In4Al4NAs7 (R3m), at 2 GPa by GAM -> average volume per atom 24.6 Å³/atom
Ga1 Ru1 Sr2 (No. 160), at 1.5 GPa by HSE -> average volume per atom 31.3 Å³/atom
C2 Si1 Ti1 (No. 115), +2.4% [100] uniaxial strain, lateral dimensions fixed by DFT-LDA -> calculated Eg 0.35 eV
Al1 Co4 Ge1 In2 (No. 47), +1.5% isotropic strain within the (001) plane by PBEsol+DMFT -> max. long-lived d moment (PM state) 0.411 μ_B, largest unscreened (instantaneous) d-shell local moment 1.406 μ_B, m*/m_band 1.765
ordered KAl0.5Ga0.5Te2 (No. 121) by DFT-LDA -> Debye temperature ΘD from the average sound velocity 195.5 K
Ba5 Bi2 O1 Se1 (No. 123), cell parameters taken from Ba5Bi2OTe by HSE -> calculated Eg 1.07 eV
ordered VSi0.5Ge0.5 (No. 4) by r²SCAN -> average volume per atom 13.6 Å³/atom
C2 Cd1 Ni1 O6 (No. 148), -2% isotropic strain within the (0001) plane by sX-LDA -> largest single-site spin moment (m_max) 1.830 μ_B
Au1 Cd1 N1 Ni2 (No. 123) by GGA-PBEsol -> in-plane ρ0 × λ (⊥ c) 11.95 10⁻¹⁶ Ω m², c-axis resistivity–mean free path product 12.43 10⁻¹⁶ Ω m², isotropic Poisson ratio (VRH) 0.398
Al1 C1 Hf1 Sc2 (No. 123) by HSE12s -> density of states N(E) averaged over approximately EF ± 0.2 eV 0.327 states/eV per atom
Ca1 In1 La1 Zn1 (No. 44) by HSE -> average volume per atom 28.3 Å³/atom
Ti5Cu (Cmmm) by GGA-PBEsol -> density of states N(E) averaged over approximately EF ± 0.2 eV 1.442 states/eV per atom, modulus of rigidity (Hill average) 30.35 GPa, Young's modulus E in the Hill approximation 84.07 GPa, direction-averaged Drude plasma frequency 3.300 eV, directionally averaged resistivity–mean free path product 10.48 10⁻¹⁶ Ω m², isotropic Poisson ratio (VRH) 0.385
Ge1 Hf2 Si2 V1 (No. 65), cell parameters taken from Ti2VSi2Ge by r²SCAN (remark: without LO-TO splitting) -> highest Γ-point phonon frequency 437 cm-1
In4 N1 P3 (No. 38) by r²SCAN -> average volume per atom 23.0 Å³/atom
N3 Y2 Zr1 (No. 164), at 16 GPa by r²SCAN -> ΔV/V -6.705 %
Zn3Al3Sb2AsSe3 (Cm) by r²SCAN+D3(BJ)-ATM -> average volume per atom 24.7 Å³/atom
strontium metatantalate (SrTa2O6) (No. 12) by r²SCAN (remark: without LO-TO splitting) -> highest Γ-point phonon frequency 859 cm-1
lanthanum scandium oxide (LaScO3) (No. 187) by r²SCAN -> ΔHf -3.44 eV per atom
ordered LaW2Si0.5Ge1.5C (No. 107), uniaxial strain ∥ [110]: +1.6% by DFT-LDA -> density of states N(E) averaged over approximately EF ± 0.4 eV 0.477 states/eV per atom
Ga2 S1 Si1 (No. 122) by GGA-PBEsol -> average volume per atom 21.3 Å³/atom
Al1 B1 Se4 Zn1 (No. 82) by LDA+U -> average electron effective mass 0.24 m₀
Ca2 La1 O6 Ru1 (No. 2) by MS-B86bl (remark: not the ground state) -> average electron effective mass 1.04 m₀
KPt2Se3 (R-3m), on the lattice of RbPt2Se3 by r²SCAN (remark: without LO-TO splitting) -> highest Γ-point phonon frequency 223 cm-1
Pt2 Sc1 Zn1 (No. 139) by r²SCAN -> ρ(300 K) 7.7 micro-ohm cm